Formula & Space group & Functional & B_0 [GPa] \\
\hline
orthorhombic Ge2 Hf1 O8 Pb1 & Pmmm & PET-MAD-S 1.6 (machine-learned potential) & 213 \\
monoclinic In1 O6 Sb1 Sr2 & C2/m & MACE-MPA-0 (machine-learned potential) & 131 \\
trigonal Cs3 Na2 P2 Rb1 & P3m1 & GGA-PBEsol & 10 \\
orthorhombic As1 B1 Ga1 Sb1 & Pmm2 & DFT-LDA & 87 \\